Calculated properties

With DFT-r2SCAN, we obtain for TaAgZn₂ in P4/mmm a formation energy of -0.04 eV per atom.

With DFT-r2SCAN, we obtain for BaNiZr2N4 in Cmcm a formation energy of -1.26 eV per atom.

With r2SCAN+rVV10, we obtain for C₁₁H₁₅FN₂O₅ in C2 a formation energy of -0.43 eV per atom.

With r2SCAN+U, we obtain for SrCrAmO₄ in I4mm a formation energy of -2.95 eV per atom.

With DFT-r2SCAN, we obtain for Eu₃Pt₇B₂ in R3̄m a formation energy of -0.93 eV per atom.

Calculations on Ag₃Al₅ in Amm2 with DFT-r2SCAN yield a formation energy of 0.01 eV per atom.

Calculations on CaAg8Ga4 in I4/mmm with DFT-r2SCAN yield a formation energy of -0.13 eV per atom.

Calculations on RbAg2TaS4 in Ama2 with r2SCAN+rVV10 yield a formation energy of -0.87 eV per atom.

With DFT-r2SCAN, we obtain for Y₅Pt₂Sb in I4/mcm a formation energy of -1.10 eV per atom.

With DFT-r2SCAN, we obtain for Gd₂YMg₃Pd₂Au in Amm2 a formation energy of -0.67 eV per atom.

With r2SCAN+rVV10, we obtain for C₂H₈Cl₂N₄O₂Zn in P1̄ a formation energy of -0.73 eV per atom.

Calculations on Cs2RbAg2Br7 in I4/mmm with r2SCAN+rVV10 yield a formation energy of -1.24 eV per atom.

Calculations on NaPuO(PO₄) in C2/c with r2SCAN+U yield a formation energy of -2.89 eV per atom.

With DFT-r2SCAN, we obtain for ThH₂Se in Pmmn a formation energy of -1.20 eV per atom.

With r2SCAN+rVV10, we obtain for TlPrIn₂I₆ in R3 a formation energy of -0.95 eV per atom.

With r2SCAN+U, we obtain for Ba₂CeCrO₆ in I4/mmm a formation energy of -3.03 eV per atom.

With DFT-r2SCAN, we obtain for Y₂BiPuO₈ in Cmmm a formation energy of -2.74 eV per atom.

Calculations on ScTi₂Ga₂ in P4/mbm with DFT-r2SCAN yield a formation energy of -0.47 eV per atom.

Calculations on GdPtCrO6 in P-31c with DFT-r2SCAN yield a formation energy of -1.96 eV per atom.

With DFT-r2SCAN, we obtain for La₂YNpO₈ in P2/m a formation energy of -3.40 eV per atom.

Calculations on AuPF₆ in Fm3̄m with DFT-r2SCAN yield a formation energy of -2.13 eV per atom.

With DFT-r2SCAN, we obtain for Ba₂PtAg in Amm2 a formation energy of -0.56 eV per atom.

Calculations on PbMgSn₂Br₈ in P2/m with r2SCAN+rVV10 yield a formation energy of -1.04 eV per atom.

With DFT-r2SCAN, we obtain for Au₂AsP₂ in C2/m a formation energy of -0.16 eV per atom.